Calculated properties

## Cd15Ge8P32PdSi8 in I-4, #82
r2SCANh results
E_form: -0.23 eV atom⁻¹

## BaGa2Li2N4Sr in P21/c, #14
an estimate of Ce³⁺'s light (r2SCAN+U ΔSCF and a learned potential's force constants) results
estimated Stokes shift for trivalent cerium: 0.36 eV
estimated PL linewidth of each Ce(III) doublet component at T = 300 K: 246 meV